Calculations on Si_In in zinc-blende indium phosphide (charge +1, Td symmetry, local vibrational mode: the 2nd highest of 2 found about its light atoms, 3-fold degenerate, in a phonon gap) with r2SCAN (remark: further local modes may be missing) yield a share of the mode's kinetic energy (on the defect's Si) of 0.27, a share of the mode's kinetic energy (on a P 2.31 Å from the defect's Si, the highest in share of 4 such) of 0.11, a share of the mode's kinetic energy (on a P 2.31 Å from the defect's Si, the 2nd highest in share of 4 such) of 0.11, a share of the mode's kinetic energy (on a P 2.31 Å from the defect's Si, the 3rd highest in share of 4 such) of 0.11, a share of the mode's kinetic energy (on a P 2.31 Å from the defect's Si, the 4th highest in share of 4 such) of 0.10 and a share of the mode's kinetic energy (on a nearby In) of 0.02. With r2SCAN, we obtain for an O_C-O_C pair in 4H-silicon carbide (4H polytype, charge -1, C1 symmetry, local vibrational mode: the only one found about its light atoms, in a phonon gap) a share of the mode's kinetic energy (on a nearby C, the higher in share of 2 such) of 0.25, a share of the mode's kinetic energy (on the defect's O with the longer distance to its nearest Si) of 0.18, a share of the mode's kinetic energy (on a nearby C, the lower in share of 2 such) of 0.11, a share of the mode's kinetic energy (on a Si 1.75 Å from the defect's O) of 0.04, a share of the mode's kinetic energy (on the defect's O with the shorter distance to its nearest Si) of 0.04 and a share of the mode's kinetic energy (on a Si 1.82 Å from the defect's O) of 0.04. With r2SCAN, we obtain for As on N's site next to B on Ga's site in wurtzite GaN in P63mc (charge +1, Cs symmetry, local vibrational mode: the 3rd highest of 7, mostly of atoms other than the defect's B, in a phonon gap) a share of the mode's kinetic energy (on an N 1.57 Å from the defect's B) of 0.55, a share of the mode's kinetic energy (on an N 1.58 Å from the defect's B, the higher in share of 2 such) of 0.17 and a share of the mode's kinetic energy (on an N 1.58 Å from the defect's B, the lower in share of 2 such) of 0.11. Calculations on a Vac_Ge-H_i pair in alpha-quartz germania (charge -3, C1 symmetry, local vibrational mode: the 3rd highest of 3, mostly of atoms other than the defect's H, in a phonon gap) with r2SCAN yield a share of the mode's kinetic energy (on an O 1.05 Å from the defect's H) of 0.69, a share of the mode's kinetic energy (on a nearby Ge) of 0.15 and a share of the mode's kinetic energy (on a nearby O) of 0.07.